{"formula": "Na3LiCu4S4", "sg": "C2/m", "xc": "PET-OMat-S+D3(BJ) (machine-learned potential)", "transverse wave speed cT in a polycrystalline solid [km/s]": 2.823, "Debye temperature (elastic) [K]": 370.9}
{"formula": "FeIrRh3", "sg": "Cm", "xc": "PET-OMat-S (machine-learned potential)", "remark": "not the ground state", "transverse wave speed cT in a polycrystalline solid [km/s]": 3.460, "Debye temperature (elastic) [K]": 478.1}
{"formula": "Pb2HfTiO6", "sg": "Imm2", "xc": "HISS+SOC", "transverse wave speed cT in a polycrystalline solid [km/s]": 2.605, "Debye temperature (elastic) [K]": 360.4}
{"formula": "SnSi5C2", "sg": "Amm2", "xc": "GFN1-xTB (tight binding)", "remark": "doubtful: it relaxed to a cell whose proportions differ from the given one's by over 8%", "transverse wave speed cT in a polycrystalline solid [km/s]": 4.117, "Debye temperature (elastic) [K]": 544.0}
{"formula": "Zr8CuRuRh2", "sg": "I4/mmm", "xc": "PET-OMAD-S (machine-learned potential)", "transverse wave speed cT in a polycrystalline solid [km/s]": 2.482, "Debye temperature (elastic) [K]": 312.5}
{"formula": "KAgO2", "sg": "C2/m", "xc": "PBEsol+D3", "remark": "doubtful: it relaxed to a cell whose proportions differ from the given one's by over 8%", "transverse wave speed cT in a polycrystalline solid [km/s]": 2.200, "Debye temperature (elastic) [K]": 295.3}
{"formula": "YTeF", "sg": "Cmcm", "xc": "HISS", "transverse wave speed cT in a polycrystalline solid [km/s]": 2.158, "Debye temperature (elastic) [K]": 245.6}
{"formula": "Zr4Fe2Pd2Bi3Sb", "sg": "C2", "xc": "PBEsol", "transverse wave speed cT in a polycrystalline solid [km/s]": 2.435, "Debye temperature (elastic) [K]": 296.4}
{"formula": "NaAsS2", "sg": "C2/c", "xc": "PBEsol", "transverse wave speed cT in a polycrystalline solid [km/s]": 2.225, "Debye temperature (elastic) [K]": 263.5}
{"formula": "Cs2Y2CaMgSe6", "sg": "Amm2", "xc": "PBEsol", "transverse wave speed cT in a polycrystalline solid [km/s]": 1.699, "Debye temperature (elastic) [K]": 177.2}
{"formula": "MgCd5S4TeSe", "sg": "Cm", "xc": "SevenNet-0 (machine-learned potential)", "transverse wave speed cT in a polycrystalline solid [km/s]": 1.759, "Debye temperature (elastic) [K]": 194.5}
{"formula": "BaCaAu4Si4", "sg": "Cmmm", "xc": "SevenNet-0 (machine-learned potential)", "transverse wave speed cT in a polycrystalline solid [km/s]": 1.419, "Debye temperature (elastic) [K]": 174.3}
{"formula": "LiCo2GaSe4", "sg": "I-42m", "xc": "PBEsol", "transverse wave speed cT in a polycrystalline solid [km/s]": 1.948, "Debye temperature (elastic) [K]": 236.7}
{"formula": "Cd6SeS3Te2", "sg": "C2", "xc": "Stillinger-Weber (force field)", "transverse wave speed cT in a polycrystalline solid [km/s]": 2.303, "Debye temperature (elastic) [K]": 250.8}
{"formula": "SiCO4", "sg": "P1", "xc": "r2SCAN", "transverse wave speed cT in a polycrystalline solid [km/s]": 4.134, "Debye temperature (elastic) [K]": 600.7}
{"formula": "Mg2SrWO6", "sg": "C2/m", "xc": "PBEsol", "transverse wave speed cT in a polycrystalline solid [km/s]": 3.222, "Debye temperature (elastic) [K]": 453.4}
{"formula": "Zn6Se2TeS3", "sg": "P1", "xc": "SevenNet-0+D3(BJ) (machine-learned potential)", "transverse wave speed cT in a polycrystalline solid [km/s]": 2.045, "Debye temperature (elastic) [K]": 245.0}
{"formula": "Sn4TeSeS6", "sg": "R3m", "xc": "PBEsol", "transverse wave speed cT in a polycrystalline solid [km/s]": 2.172, "Debye temperature (elastic) [K]": 246.4}
{"formula": "Li2ThGeSe2S2", "sg": "P2/m", "xc": "LDA", "transverse wave speed cT in a polycrystalline solid [km/s]": 2.227, "Debye temperature (elastic) [K]": 267.7}
{"formula": "RhSc2AlS6", "sg": "R-3", "xc": "vdW-DF2", "transverse wave speed cT in a polycrystalline solid [km/s]": 3.240, "Debye temperature (elastic) [K]": 392.8}
{"formula": "In3Ga2Al2N7", "sg": "I-4m2", "xc": "PBEsol", "transverse wave speed cT in a polycrystalline solid [km/s]": 3.634, "Debye temperature (elastic) [K]": 517.5}
{"formula": "RbK2NaCl4", "sg": "P2/m", "xc": "HSE06", "transverse wave speed cT in a polycrystalline solid [km/s]": 2.081, "Debye temperature (elastic) [K]": 219.5}
{"formula": "FrPtH2", "sg": "Cmcm", "xc": "PBEsol", "transverse wave speed cT in a polycrystalline solid [km/s]": 0.965, "Debye temperature (elastic) [K]": 114.2}
{"formula": "K7NaSe4", "sg": "P-43m", "xc": "PBEsol", "transverse wave speed cT in a polycrystalline solid [km/s]": 1.832, "Debye temperature (elastic) [K]": 185.4}